DFT results

1. Ti3Ni2Pd2As4 (space group Pm): r²SCAN Fermi-level density of states 0.17 per eV per atom
2. Cu7AgAu4 (space group C2/m): r²SCAN Fermi-level density of states 0.26 per eV per atom
3. La2RhGa (space group P2_1/m): r²SCAN Fermi-level density of states 0.74 per eV per atom
4. BaCaCuGeSi2 (space group Fmmm): r²SCAN Fermi-level density of states 0.16 per eV per atom
5. Sc6IrTe2 (space group P-62m): r²SCAN Fermi-level density of states 0.93 per eV per atom
6. La3Rh2PdIn3 (space group P-62m): r²SCAN Fermi-level density of states 0.56 per eV per atom
7. CaRhBi2 (space group P4/nmm): r2SCAN+rVV10 Fermi-level density of states 0.51 per eV per atom
8. Pd13Tl9 (space group P-3m1): r²SCAN Fermi-level density of states 0.30 per eV per atom
9. GeNbTe (space group P4/nmm): r2SCAN+rVV10 Fermi-level density of states 0.48 per eV per atom
10. CsCl-type YPd: r²SCAN Fermi-level density of states 0.56 per eV per atom
11. TaNiGe (space group Pnma): r²SCAN Fermi-level density of states 0.45 per eV per atom
12. BaRuZn2Ga (space group P4/mmm): r²SCAN Fermi-level density of states 0.36 per eV per atom